Computed values

Task: estimate the DFT-r2SCAN result for PtNi6AgAl8 intermetallic in Cmmm.
Answer: electronic DOS in a window of about ±0.4 eV centered on the Fermi energy 0.379 states/eV per atom

Q: What does DFT (LDA) give for a Co dopant on an Al site (CoAl) in aluminum diboride (AlB2) in P6/mmm (1 in every 18 substituted) (remark: doubtful)?
A: The electronic DOS in a window of about ±0.4 eV centered on the Fermi energy is 0.148 states/eV per atom and the total spin magnetic moment of the cell is 1.484 μB.

Task: estimate the DFT-PBEsol result for the (100) surface of Cs2RbMnO4 in Imm2 (12.5 Å film).
Answer: highest spin magnetic moment among all atomic sites 1.447 μB

Task: estimate the HISS result for a (0 1 0) slab of manganese gallate (MnGa2O4) in C2/m (4.5 Å thick) (remark: not the ground state).
Answer: ionization potential 5.97 eV

Task: estimate the DFT-PBEsol result for a neutral Ni vacancy defect (VNi) (site 2 of 2) in ScNi2AsO6 in R3 (supercell size: 40 atoms, reference: pure elements).
Answer: formation energy E_f 0.62 eV

Q: What does DFT-HSE06 give for an Ag dopant on a Cd site (AgCd) in cadmium selenide (CdSe) in Fm-3m (1 in every 16 substituted) (remark: doubtful: it includes the strain energy of another functional's geometry)?
A: The substitution energy is 1.63 eV.

Task: estimate the DFT-HSE06 result for a (1 0 0) slab of Zr2Ag3 intermetallic in P4/nmm (3.5 Å thick) (remark: doubtful: it includes the strain energy of another functional's geometry).
Answer: surface energy σ 1.62 J m-2

Q: What does DFT-r2SCAN give for a neutral Cd vacancy defect (VCd) (site 1 of 3) in Cd6SSe2Te3 in P-4m2 (24-atom simulation cell) (remark: doubtful: the cell, or its vacuum, may be too small for this result)?
A: The theoretical largest Eg near the Fermi energy is 1.241 eV and the theoretical energy of the lowest unoccupied state relative to the highest occupied state is 1.241 eV.